DFT results

Calculations on the Ga vacancy at the threading screw (c-type) dislocation in GaN in P63mc (Burgers vector b = [0001], ξ ∥ [0001], most stable core structure found, defect spacing of 10.4 Å along the dislocation line) with r2SCAN yield a distance r from the core center, most stable site, charge state +1 of 1.2 Å and an excess Voronoi volume of its most stable site in the clean dislocation core, for charge state +1 of 7.6 %.

With r2SCAN, we obtain for the C vacancy at the C core of the basal 30° Shockley partial in SiC in P63mc (4H polytype, Burgers vector 1/3⟨1-100⟩, line along ⟨11-20⟩, glide plane (0001), core structure: glide set, with its core atoms paired along the line, one defect per 12.3 Å of line) a distance r from the core center, most stable site, charge state 0 of 0.5 Å and an excess Voronoi volume of its most stable site in the clean dislocation core, for charge state 0 of -3.6 %.

Calculations on the Ge vacancy at the perfect screw dislocation in Ge in Fd-3m (Burgers vector 1/2⟨110⟩, line along ⟨110⟩, core structure: glide set, reconstructed with a double period, one defect per 16.1 Å of line) with r2SCAN yield a distance r from the core center, most stable site, charge state 0 of 3.0 Å and an excess Voronoi volume of its most stable site in the clean dislocation core, for charge state 0 of 5.4 %.